compound	space group	system	method	remark	result
Ga4AlIn5P4Sb6	Cm	-	PET-OMat-S (machine-learned potential)	-	average volume per atom 29.1 Å3/atom
AsSeCl	C2/m	2D slab, 3 layers thick	PBEsol+D3	-	valence band maximum below the vacuum level 5.70 eV
Ti4MoBi	C2/m	(010) facet, d_slab = 3.4 Å	r²SCAN+SOC	doubtful: it includes the strain energy of another functional's geometry	specific surface energy 1.88 J m-2
BaAu5	P6/mmm	(10-10) surface, 12.0 Å film	GGA-PBEsol	-	work function Φ 4.73 eV